We ran RPBE on the (0001) surface of Ti17Ta3PtAu11C16 (space group P-3m1) (remark: on the PtAu3 side of (0001), next to Pt) and found that its transition-state energy for splitting H2 in RPBE is 0.02 eV and its energy of H2's fragments side by side in RPBE is -0.28 eV.
We ran r2SCAN meta-GGA on Mg<sub>6</sub>VMn<sub>3</sub>Fe<sub>5</sub>H<sub>30</sub> (space group P1, no. 1) (remark: the magnetic order is undecided) and found that its largest atomic moment is 3.92 μB, its magnetisation is 0.29 T and its lead of parallel spins over the best other order is -5 meV per magnetic atom.
We ran r²SCAN+rVV10 on a (001) slab of Ta<sub>8</sub>Nb<sub>8</sub>InSe<sub>6</sub>S (space group Cm, no. 8) and found that its surface energy is 0.39 J/m2.
We ran r2SCAN meta-GGA on potassium lanthanum fluoride (KLaF<sub>4</sub>) (space group I4<sub>1</sub>/amd, no. 141) and found that its shear modulus is 27 GPa and its Young's modulus is 69 GPa.
When GdFe<sub>15</sub>InSi<sub>15</sub>O<sub>48</sub> (space group P1, no. 1) is calculated with r²SCAN+U (remark: the magnetic order is undecided), the net moment is 0.06 μB/atom.
When Li<sub>3</sub>Rh<sub>4</sub>AgCd<sub>4</sub>Sn<sub>4</sub> (space group P-43m, no. 215) is calculated with r²SCAN+rVV10, the bulk modulus is 115 GPa.
When a (010) slab of beryllium aluminum tin nitride (BeAl<sub>2</sub>SnN<sub>4</sub>) (space group Pmn2<sub>1</sub>, no. 31) is calculated with r2SCAN meta-GGA, the surface energy is 1.83 J/m2.
When LiMnNiSn intermetallic (space group F-43m, no. 216) is calculated with r2SCAN meta-GGA, the net moment is 1.02 μB/atom.
When forsterite (Mg<sub>2</sub>SiO<sub>4</sub>) (space group Pnma, no. 62) is calculated with r²SCAN+rVV10, the energy of formation is -3.14 eV/atom. As measured, it has a formation enthalpy of -2175.7 kJ/mol, or -3.2214 eV/atom (olivine, 298.15 K).
We ran DD-r²SCANH with spin-orbit coupling on strontium lead telluride (SrPbTe<sub>2</sub>) (space group I4<sub>1</sub>/amd, no. 141) and found that its excess of the least direct gap over the band gap by DD-r2SCANH is 0.03 eV.
When lutetium scandium tungsten nitride (Lu<sub>2</sub>Sc<sub>4</sub>WN<sub>8</sub>) (space group C2/m, no. 12) is calculated with DFT-LDA, the computed least direct gap is 0.16 eV.
We ran a learned potential (on structures that it relaxed and DFT didn't) on Cu4Te5S (space group Pmmn) (ion: Cu, by: vacancy, directions: 1) and found that its migration barrier for Cu by vacancies along the easiest path, by a learned potential is 0.68 eV.
We ran r2SCAN meta-GGA on Ba<sub>2</sub>Hg<sub>5</sub>In intermetallic (space group Pmmn, no. 59) and found that its net moment is 0.00 μB/atom.
We ran r2SCAN meta-GGA on lithium holmium oxide (LiHoO<sub>2</sub>) (space group P2<sub>1</sub>/c, no. 14) and found that its bulk modulus is 117 GPa.
When lithium zinc nitride (Li<sub>5</sub>Zn<sub>2</sub>N<sub>3</sub>) (space group R3m, no. 160) is calculated with HSE06 hybrid DFT, the computed least direct gap is 1.99 eV.
We ran DFT (PBEsol) on Ti<sub>7</sub>TeO<sub>16</sub> (space group Cm, no. 8) and found that its energy of formation is -2.82 eV/atom.
When hafnium osmium silicide (Hf<sub>4</sub>Os<sub>5</sub>Si) (space group P4/mmm, no. 123) is calculated with r2SCAN meta-GGA, the density is 17.35 g/cm³, the energy above competing phases is 93 meV/atom, the cohesive energy is 7.71 eV/atom and the states at Fermi level is 0.10 per eV per atom.
We ran HSE06 hybrid DFT on Sn(SeO3)2 (space group Pa-3) and found that its computed band gap is 4.82 eV.
When cesium ruthenium iridium arsenide (CsRuIr<sub>2</sub>As<sub>3</sub>) (space group C2, no. 5) is calculated with r2SCAN meta-GGA, the energy of formation is -0.51 eV/atom.
When cesium cadmium sulfide (Cs<sub>2</sub>Cd<sub>3</sub>S<sub>4</sub>) (space group P4<sub>2</sub>/mcm, no. 132) is calculated with r²SCAN+rVV10, the energy of formation is -1.02 eV/atom.
We ran r2SCAN meta-GGA on magnesium tin telluride (Mg<sub>22</sub>SnTe<sub>24</sub>) (space group Pmm2, no. 25) and found that its shear modulus is 13 GPa and its Young's modulus is 35 GPa.
When lithium tin nitride (LiSnN) (space group P6<sub>3</sub>mc, no. 186) is calculated with r²SCAN+rVV10, the energy of formation is -0.30 eV/atom.
We ran r²SCAN+rVV10 on barium holmium telluride (BaHo<sub>2</sub>Te<sub>4</sub>) (space group Pnma, no. 62) (remark: 4f moments left out) and found that its net moment is 0.00 μB/atom.
When GdHfTaO6 (space group P21/c) is calculated with r2SCAN meta-GGA, the lead of parallel spins over the best other order is -1.2 meV per magnetic atom.